Computed values

| compound | case | method | remark | N$_s$↑ − N$_s$↓ in the atom's PAW sphere [electrons] | spin-up minus spin-down p occupancy of the atom's PAW sphere [electrons] |
|---|---|---|---|---|---|
| amorphous InGaZnO$_4$ generated with a cooling rate of 3 K/ps | O atom (neighbours Ga at 1.83 Å (which has 4 O), In at 2.20 Å (5 O), In at 2.26 Å (6 O), In at 2.42 Å (6 O); 3.34 Å from the defect) at an O vacancy (charge +1; the missing O was bonded to 2 In and 1 Ga; nearest metals In at 2.0 Å, Ga at 2.0 Å, In at 2.1 Å, Ga at 3.3 Å and Zn at 3.5 Å) | HSE06 on r2SCAN geometries | a learned potential made the glass; it may ionize in a larger cell; this form is never the stable one in HSE06 | 0.006 | 0.043 |